## α-cristobalite SiO2(101) with 4.9 Si-H per nm², etch step (*O)3SiH + HCl(g) → (*O)2SiHCl + *OH (HCl breaking the Si-O back bond), 1.63 nm² cell
r2SCAN+rVV10 results
remark: this method missed its lab check on barriers
ΔE‡ relative to the adsorbed reactants: 1.33 eV
transition state energy ETS referenced to the free reactants: 1.06 eV
back-reaction barrier: 0.38 eV
overall reaction barrier, taken as the greatest climb from any state to one after it: 1.33 eV

## H-terminated Si(110) except at the reaction site, reaction SiH2Cl* → SiH* + HCl(g) (elimination from an adsorbed fragment; the group's Cl leaves with one of its own H atoms) at two bonded surface atoms (Si-SiH2Cl and Si-H), 1.25 nm² cell
ωB97M-V//r2SCAN+rVV10 with a CCSD(T) cluster correction results
remark: not checked against measurements
activation barrier: 3.12 eV
reverse activation barrier measured from the adsorbed final state: 0.12 eV
overall activation energy, largest rise from any state to a later one, with desorption included: 3.12 eV